{"compound": "cubic intermetallic Zr₂Fe₃Ni", "space_group": "P4̄3m", "system": "(111)-oriented surface", "method": "r2SCAN", "E_surf [J/m²]": 2.24}
{"compound": "LaPt2B", "space_group": "P4/nmm", "method": "r2SCAN", "theoretical band gap [eV]": 0.00}
{"compound": "trigonal Ti₃Pd₂AuBN₂", "space_group": "P3m1", "method": "r2SCAN", "E_f [eV atom⁻¹]": -1.12}
{"compound": "orthorhombic yttrium selenide (Y₂Se₃)", "space_group": "Fddd", "method": "HSE06+D3", "volume per atom [A^3/atom]": 27.3}